Simulation summary

the first transition state in the aqueous cleavage of the Ge-Ge bond of GeH(GeH3)(OH)-GeH3 (a cluster model of germanium) by water (helped by NH3) (3 further explicit waters, etchant at 1 mol/L, associative path; at this point: Ge-O forms and H transfer) was studied in B3LYP-D4/C-PCM, where its Ge–Ge distance to the leaving group equals 2.438 Å, its magnitude of the imaginary vibrational frequency equals 821 cm^-1, its r(Ge–O, forming) equals 2.236 Å and its angle between the forming bond and the leaving-group bond equals 88 deg. Within B3LYP-D4/C-PCM, the first transition state in the aqueous cleavage of the Ge-Ge bond of GeH2(GeH3)-GeH3 (a cluster model of germanium) by water (2 further explicit waters, in pure water, direct path with no adduct; at this point: Ge-O forms, Ge-Ge breaks and H transfer) is found to have a Ge–Ge distance to the leaving group of 4.370 Å, a magnitude of the imaginary vibrational frequency of 504 cm^-1, a r(Ge–O, forming) of 1.899 Å and an angle between the forming bond and the leaving-group bond of 123 deg. the transition state in the aqueous cleavage of the Ge-Ge bond of GeH2(GeH3)-GeH3 (a cluster model of germanium) by HF (4 further explicit waters, etchant at 1 mol/L, direct path with no adduct; at this point: Ge-F forms, Ge-Ge breaks and 4 H transfers) was studied in B3LYP-D4/C-PCM (remark: a structure keeps a stray imaginary mode), where its Ge–Ge distance to the leaving group equals 3.451 Å, its magnitude of the imaginary vibrational frequency equals 1074 cm^-1, its r(Ge–F, forming) equals 1.856 Å and its angle between the forming bond and the leaving-group bond equals 173 deg. the second transition state in the aqueous oxidation of the Ge-Ge bond of GeH(OH)2-GeH3 (a cluster model of germanium) by H2O2 with NH3 (3 further explicit waters, etchant at 1 mol/L, its parts already together, multistep oxidation; at this point: Ge-O forms, Ge-Ge breaks, O-O breaks and H transfer) was studied in B3LYP-D4/C-PCM, where its Ge–Ge distance to the leaving group equals 2.613 Å and its magnitude of the imaginary vibrational frequency equals 495 cm^-1. the first transition state in the aqueous cleavage of the Ge-Ge bond of Ge(GeH3)(OH)2-GeH3 (a cluster model of germanium) by F⁻ (2 further explicit waters, etchant at 1 mol/L, associative path; at this point: Ge-F forms) was studied in B3LYP-D4/C-PCM, where its Ge–Ge distance to the leaving group equals 2.444 Å, its magnitude of the imaginary vibrational frequency equals 63 cm^-1, its r(Ge–F, forming) equals 2.694 Å and its angle between the forming bond and the leaving-group bond equals 79 deg. Within B3LYP-D4/C-PCM, the second intermediate in the aqueous cleavage of the Ge-Ge bond of Ge(OH)F2-GeH3 (a cluster model of germanium) by F⁻ (3 further explicit waters, etchant at 1 mol/L, associative path; at this point: with the bond broken and a new group on the center) is found to have a Ge–Ge distance to the leaving group of 4.405 Å. Within B3LYP-D4/C-PCM, the first transition state in the aqueous cleavage of the Ge-Ge bond of GeH(GeH3)(OH)-GeH3 (a cluster model of germanium) by water (helped by H3PO4) (3 further explicit waters, etchant at 1 mol/L, direct path with no adduct; at this point: Ge-O forms, Ge-Ge breaks and H transfer) is found to have a Ge–Ge distance to the leaving group of 3.474 Å, a magnitude of the imaginary vibrational frequency of 34 cm^-1, a r(Ge–O, forming) of 1.845 Å and an angle between the forming bond and the leaving-group bond of 169 deg. Within B3LYP-D4/C-PCM, the third transition state in the aqueous cleavage of the Ge-Ge bond of Ge(OH)F2-GeH3 (a cluster model of germanium) by OH⁻ (3 further explicit waters, etchant at 1 mol/L, associative path; at this point: H transfer) is found to have a Ge–Ge distance to the leaving group of 4.181 Å and a magnitude of the imaginary vibrational frequency of 1158 cm^-1. Within B3LYP-D4/C-PCM, the second transition state in the aqueous oxidation of the Ge-Ge bond of Ge(GeH3)2(OH)-GeH3 (a cluster model of germanium) by H2O2 with HF (3 further explicit waters, etchant at 1 mol/L, its parts already together, multistep oxidation; at this point: Ge-O forms, Ge-Ge breaks, O-O breaks and H transfer) is found to have a Ge–Ge distance to the leaving group of 2.553 Å and a magnitude of the imaginary vibrational frequency of 509 cm^-1. the first transition state in the aqueous cleavage of the Ge-Ge bond of Ge(OGeH3)2(GeH3)-GeH3 (a cluster model of germanium under its native oxide) by water (3 further explicit waters, in pure water, associative path; at this point: Ge-O forms and 2 H transfers) was studied in B3LYP-D4/C-PCM, where its Ge–Ge distance to the leaving group equals 2.460 Å, its magnitude of the imaginary vibrational frequency equals 811 cm^-1, its r(Ge–O, forming) equals 2.057 Å and its angle between the forming bond and the leaving-group bond equals 86 deg. Within B3LYP-D4/C-PCM, the first intermediate in the aqueous cleavage of the Ge-Ge bond of Ge(OGeH3)2(GeH3)-GeH3 (a cluster model of germanium under its native oxide) by OH⁻ (3 further explicit waters, etchant at 1 mol/L, associative path; at this point: adduct) is found to have a Ge–Ge distance to the leaving group of 2.450 Å. Within B3LYP-D4/C-PCM, the second transition state in the aqueous oxidation of the Ge-Ge bond of Ge(OH)F2-GeH3 (a cluster model of germanium) by HO2⁻ (3 further explicit waters, etchant at 1 mol/L, multistep oxidation; at this point: Ge-O forms and O-O breaks) is found to have a Ge–Ge distance to the leaving group of 3.423 Å, a magnitude of the imaginary vibrational frequency of 470 cm^-1, a r(Ge–O, forming) of 2.141 Å and an angle between the forming bond and the leaving-group bond of 29 deg.